the gas-phase reaction Rh(iPr-amd)(CO)2 + H2 → RhH(CO)2 + HiPr-amd, iPr-amd: N,N'-diisopropylacetamidinato by PBE0-D3(BJ) (remark: not checked against measurements) => ΔrH(298 K) 129.5 kJ/mol, reaction entropy change at 298 K, 1 bar 87 J/(mol K)
monoclinic ZrO2 (space group P21/c), La on Zr's site, charge 0, spin 1/2, about C1 symmetry, nucleus: Zr with 7 O at 2.06 to 2.26 Å, 6.83 Å from the atom with the most spin by HSE06 (remark: a lower, rearranged state exists; the isotropic part is numerically unsure by about 3 MHz; the isotropic part lacks core polarization) => ⁹¹Zr Fermi contact term A_iso -1.78 MHz
isolated neutral Zn–Ir diatomic system, lowest-energy state found, with respect to the isolated atoms by scalar-relativistic Hartree-Fock (remark: not checked against measurements) => E_int at R = 0.8 Å 455.7 eV, E_int at R = 0.9 Å 275.1 eV
amorphous form of Ga2O3, O atom (bonded to 3 Ga; 3.73 Å from the defect) at interstitial H (charge +1; as a hydroxyl; nearest metals Ga at 2.3 Å, Ga at 2.4 Å, Ga at 2.4 Å, Ga at 2.8 Å and Ga at 3.0 Å) by HSE06 on r2SCAN geometries (remark: such values missed their lab check; a learned potential made the glass) => ¹⁷O quadrupolar coupling constant C_Q 4.10 MHz
indium gallium oxide (amorphous, 1 In per 1 Ga), O atom (neighbours Ga at 1.84 Å (which has 4 O), Ga at 2.01 Å (5 O), In at 2.08 Å (6 O); 2.77 Å from the defect) at an O vacancy (charge +2; the missing O was bonded to 2 In and 1 Ga; nearest metals In at 2.1 Å, In at 2.4 Å, Ga at 2.6 Å, Ga at 3.6 Å and In at 3.7 Å) by HSE06 ΔSCF on r2SCAN geometries (remark: not checked against measurements; a learned potential made the glass; includes a lasting rearrangement of the glass; without the cell's charged background, about 0.2 eV higher per unit of positive charge) => O 1s core-level binding energy shift relative to the O average in the defect-free film -0.64 eV
indium zinc oxide (amorphous, 1 In per 3 Zn), O atom (bonded to 2 In and 2 Zn; 2.62 Å from the defect) at an O vacancy (charge +2; the missing O was bonded to 1 In and 4 Zn; nearest metals Zn at 2.0 Å, Zn at 2.0 Å, In at 2.3 Å, Zn at 2.8 Å and Zn at 2.9 Å) by LAK on r2SCAN geometries (remark: such values missed their lab check; a learned potential made the glass; the sign means little, as η is near 1) => ¹⁷O quadrupolar coupling constant C_Q -2.23 MHz
bare GaAs(110) surface, Si atom (in Cl3Si; bonded to 3 Cl, and to As of the surface) of reacted SiCl4 (split into Cl3Si (on As) and Cl (on Ga)), surface concentration Γ = 0.74 nm⁻² by r2SCAN ΔSCF on r2SCAN+rVV10 geometries (remark: not checked against measurements; other products may be lower) => silicon 2p3/2 core-electron binding energy shift (ΔCEBE) from Si bonded to 4 Cl in gaseous SiCl4 -2.38 eV, Si 2p3/2 initial-state shift vs. Si bound to 4 Cl in SiCl4(g) -0.18 eV, screening contribution to the Si 2p3/2 binding energy shift with respect to Si bound to 4 Cl atoms in gaseous SiCl4 -2.20 eV
Sb-doped InGaZnO4 (R3m, 6.25% of Zn sites, 7.7×10²⁰ cm⁻³), layered Ga/Zn ordering, periodically repeated neutral impurities of C_s symmetry, r2SCAN lattice of the pure host crystal, spin-orbit coupling not included by LAK on r2SCAN geometries (remark: the same calculation in HSE06 missed its lab check) => theoretical ΔE_g (undoped host, same electron density, jellium background) 0.010 eV, upward shift of the absorption onset energy (pristine host, same electron density, uniform neutralising background) 0.990 eV, optical mass of the pristine host at the same free-electron density with compensating jellium 0.393 m0, Drude plasma frequency of the pristine host with the same electron concentration and a uniform compensating background 1.64 eV